Computed values

tetragonal In₂GaAl₂N₅ [I-4m2, #119], neutral gallium-on-aluminum antisite (GaAl), 50-atom cell, from the pure elements by WC (remark: doubtful: it includes the strain energy of another functional's geometry) -> energy of formation 1.80 eV